orthorhombic F1 O4 P1 Te1 (Ima2) by G0W0 from r2SCAN (with r2SCAN's spin-orbit coupling added) -> calculated minimum direct band gap (G0W0+SOC) 6.35 eV, calculated offset of the smallest direct gap above the band gap in G0W0 with SOC 0.03 eV
orthorhombic H2 Li2 Na1 P1 (Pmc21) by G0W0 from r2SCAN (without spin-orbit coupling, for such light atoms) -> calculated minimum direct band gap (G0W0+SOC) 4.27 eV, calculated offset of the smallest direct gap above the band gap in G0W0 with SOC 0.21 eV
trigonal Bi1 F6 Na1 Pb1 (P3) by G0W0 from r2SCAN (with r2SCAN's spin-orbit coupling added) -> calculated minimum direct band gap (G0W0+SOC) 6.73 eV, calculated offset of the smallest direct gap above the band gap in G0W0 with SOC 0.44 eV
tetragonal Br4 I1 K1 (I4/mcm) by G0W0 from r2SCAN (with r2SCAN's spin-orbit coupling added) -> calculated minimum direct band gap (G0W0+SOC) 3.27 eV, calculated offset of the smallest direct gap above the band gap in G0W0 with SOC 0.02 eV
orthorhombic ordered Cs0.5Rb0.25K0.25I (Pmm2) by G0W0 from r2SCAN (with r2SCAN's spin-orbit coupling added) -> calculated minimum direct band gap (G0W0+SOC) 5.91 eV, calculated offset of the smallest direct gap above the band gap in G0W0 with SOC 0.00 eV
Mg2InO2(BO3) (Pbam) by G0W0 from r2SCAN (with r2SCAN's spin-orbit coupling added) -> calculated minimum direct band gap (G0W0+SOC) 6.16 eV, calculated offset of the smallest direct gap above the band gap in G0W0 with SOC 0.00 eV
rhombohedral KNbO3 by G0W0 from r2SCAN (with r2SCAN's spin-orbit coupling added) -> calculated minimum direct band gap (G0W0+SOC) 4.87 eV, calculated offset of the smallest direct gap above the band gap in G0W0 with SOC 0.93 eV
BaCO3 (R3m) by G0W0 from r2SCAN (with r2SCAN's spin-orbit coupling added) -> calculated minimum direct band gap (G0W0+SOC) 7.94 eV, calculated offset of the smallest direct gap above the band gap in G0W0 with SOC 0.20 eV
monoclinic In2 S4 Zn1 (P21/m) by G0W0 from r2SCAN (with r2SCAN's spin-orbit coupling added) -> calculated minimum direct band gap (G0W0+SOC) 2.81 eV, calculated offset of the smallest direct gap above the band gap in G0W0 with SOC 0.00 eV
monoclinic F1 H3 O7 Sc4 (Pm) by G0W0 from r2SCAN -> calculated minimum direct band gap (G0W0+SOC) 6.67 eV, calculated offset of the smallest direct gap above the band gap in G0W0 with SOC 0.00 eV
orthorhombic Ba1 F6 Pb1 (Cmme) by G0W0 from r2SCAN (with r2SCAN's spin-orbit coupling added) -> calculated minimum direct band gap (G0W0+SOC) 6.24 eV, calculated offset of the smallest direct gap above the band gap in G0W0 with SOC 0.00 eV
cubic As1 K2 S3 Tl1 (P213) by G0W0 from r2SCAN (with r2SCAN's spin-orbit coupling added) -> calculated minimum direct band gap (G0W0+SOC) 3.70 eV